amorphous InGaZnO4 of low density (4.75 g/cm³), In atom (bonded to 5 O at 2.06 to 2.33 Å), defect-free, quenched sample 5
functional: LAK on r2SCAN geometries
remark: such values missed their lab check, which had only other elements; a learned potential made the glass; the sign means little, as η is near 1
¹¹⁵In quadrupole coupling C_Q (eQV_zz/h): -156 MHz

amorphous indium gallium zinc oxide with an atomic ratio of In:Ga:Zn = 4:2:3, In atom (bonded to 5 O and 1 H; to 5 O without the defect; 1.93 Å from the defect) at interstitial H (charge -1; as H on metal; nearest metals In at 1.9 Å, In at 1.9 Å, Ga at 2.8 Å, Ga at 2.9 Å and In at 3.2 Å)
functional: r²SCAN
remark: such values missed their lab check, which had only other elements; a learned potential made the glass; usually not the lowest form at this charge
¹¹⁵In quadrupole coupling C_Q (eQV_zz/h): -172 MHz
quadrupole asymmetry parameter η: 0.08

a-InGaO (In:Ga = 1:1), In atom (with a share of the trapped electrons; neighbours O at 2.10, 2.15, 2.19 and 2.30 Å; nearest metal In at 2.91 Å; 2.0 Å from the defect) at an O vacancy holding one H (charge -1; as H on metal; the missing O was bonded to 3 In and 1 Ga; nearest metals In at 2.0 Å, Ga at 2.1 Å, In at 2.2 Å, In at 2.4 Å and Ga at 3.2 Å)
functional: r²SCAN
remark: such values missed their lab check, which had only other elements; a learned potential made the glass; it may ionize in a larger cell; metals trap two of the electrons, and in HSE06 such forms are almost never as stable as charge +1
¹¹⁵In quadrupole coupling C_Q (eQV_zz/h): 180 MHz
quadrupole asymmetry parameter η: 0.67

amorphous form of In2O3, In atom (neighbours O at 2.03, 2.12, 2.26 and 2.27 Å; H at 1.74 Å; nearest metal In at 3.15 Å; 1.74 Å from the defect) at an O vacancy holding two H (charge 0; as two H on metals; the missing O was bonded to 4 In; nearest metals In at 2.1 Å, In at 2.4 Å, In at 2.7 Å, In at 2.8 Å and In at 3.5 Å)
functional: HSE06 on r2SCAN geometries
remark: such values missed their lab check, which had only other elements; a learned potential made the glass; includes a lasting rearrangement of the glass
¹¹⁵In quadrupole coupling C_Q (eQV_zz/h): -489 MHz
quadrupole asymmetry parameter η: 0.37

amorphous In-Zn oxide (In:Zn = 1:2), In atom (bonded to 6 O at 2.11 to 2.19 Å), defect-free, quenched sample 1
functional: LAK on r2SCAN geometries
remark: such values missed their lab check, which had only other elements; a learned potential made the glass; the sign means little, as η is near 1
¹¹⁵In quadrupole coupling C_Q (eQV_zz/h): 47 MHz

a-InZnO (In:Zn = 1:1), In atom (bonded to 5 O at 2.05 to 2.25 Å), defect-free, quenched sample 2
functional: r2SCAN with semicore states
remark: such values missed their lab check, which had only other elements; a learned potential made the glass
¹¹⁵In quadrupole coupling C_Q (eQV_zz/h): 80 MHz

amorphous In-Ga-Zn oxide (In:Ga:Zn = 2:1:1), In atom (bonded to 6 O at 2.14 to 2.26 Å) (the lower in coupling of 2 such), defect-free, quenched sample 3
functional: HSE06 on r2SCAN geometries
remark: such values missed their lab check, which had only other elements; a learned potential made the glass
¹¹⁵In quadrupole coupling C_Q (eQV_zz/h): -139 MHz

amorphous indium gallium zinc oxide with an atomic ratio of In:Ga:Zn = 1:3:6, In atom (bonded to 6 O; 3.39 Å from the defect) at interstitial H (charge -1; as H on metal; nearest metals Zn at 1.7 Å, In at 1.8 Å, In at 2.7 Å, Zn at 3.3 Å and In at 3.4 Å)
functional: r²SCAN
remark: such values missed their lab check, which had only other elements; a learned potential made the glass; usually not the lowest form at this charge
¹¹⁵In quadrupole coupling C_Q (eQV_zz/h): -215 MHz
quadrupole asymmetry parameter η: 0.59

amorphous indium gallium zinc oxide with an atomic ratio of In:Ga:Zn = 10:1:1, In atom (bonded to 5 O and 1 H; to 5 O without the defect; 1.99 Å from the defect) at an O vacancy holding one H (charge -1; as H on metal; the missing O was bonded to 4 In; nearest metals In at 2.2 Å, In at 2.4 Å, In at 2.5 Å, In at 2.6 Å and In at 2.6 Å)
functional: r²SCAN
remark: such values missed their lab check, which had only other elements; a learned potential made the glass; it may ionize in a larger cell; metals trap two of the electrons, and in HSE06 such forms are almost never as stable as charge +1; the sign means little, as η is near 1
¹¹⁵In quadrupole coupling C_Q (eQV_zz/h): -153 MHz
quadrupole asymmetry parameter η: 0.90

amorphous indium gallium zinc oxide with an atomic ratio of In:Ga:Zn = 5:1:6, In atom (bonded to 5 O; to 4 O without the defect; 3.33 Å from the defect) at an O vacancy holding one H (charge -1; as H on metal; the missing O was bonded to 1 In, 1 Ga and 1 Zn; nearest metals Ga at 1.6 Å, In at 2.2 Å, Zn at 2.9 Å, In at 3.3 Å and In at 3.5 Å)
functional: LAK on r2SCAN geometries
remark: such values missed their lab check, which had only other elements; a learned potential made the glass; it may ionize in a larger cell; metals trap two of the electrons, and in HSE06 such forms are almost never as stable as charge +1
¹¹⁵In quadrupole coupling C_Q (eQV_zz/h): -276 MHz

amorphous indium gallium zinc oxide with an atomic ratio of In:Ga:Zn = 2:1:2, In atom (with a share of the trapped electrons; neighbours O at 2.16, 2.20, 2.25, 2.27 and 2.28 Å; nearest metal Ga at 2.98 Å; 1.94 Å from the defect) at an O vacancy (charge 0; the missing O was bonded to 2 In and 2 Zn; nearest metals Zn at 1.6 Å, Zn at 1.7 Å, In at 1.9 Å, In at 2.6 Å and Ga at 3.4 Å)
functional: r²SCAN
remark: such values missed their lab check, which had only other elements; a learned potential made the glass
¹¹⁵In quadrupole coupling C_Q (eQV_zz/h): -148 MHz
quadrupole asymmetry parameter η: 0.26

amorphous In-Ga-Zn oxide (In:Ga:Zn = 4:1:1), In atom (bonded to 5 O; to 6 O without the defect; 1.94 Å from the defect) at an O vacancy (charge 0; the missing O was bonded to 3 In and 1 Zn; nearest metals In at 1.9 Å, In at 2.0 Å, In at 2.4 Å, Zn at 2.7 Å and Ga at 3.6 Å)
functional: LAK on r2SCAN geometries
remark: such values missed their lab check, which had only other elements; a learned potential made the glass; it may ionize in a larger cell
¹¹⁵In quadrupole coupling C_Q (eQV_zz/h): -146 MHz